crystal & symmetry & case & functional & remark & defect formation energy [eV] \\
\hline
C15 Rh2Lu & Fd-3m, No. 227 & neutral Lu on the Rh site, 24-atom cell, Lu-rich growth conditions & GGA-PBEsol & - & 0.2 \\
rhombohedral NbRb3SeTe3 & R3m, No. 160 & neutral vacant Nb site, 32-site supercell, all Δμ = 0 relative to the elemental phases & AM05 & doubtful: it includes the strain energy of another functional's geometry & 2.5 \\
monoclinic CuFrCl3 & C2/c, No. 15 & neutral vacant Cu site, 30-site supercell, all Δμ = 0 relative to the elemental phases & GGA-PBEsol & doubtful & 2.1 \\
K2LiSb & Cmcm & neutral Li vacancy, 32-atom cell, from the pure elements & DFT-LDA & doubtful: it includes the strain energy of another functional's geometry & 1.5 \\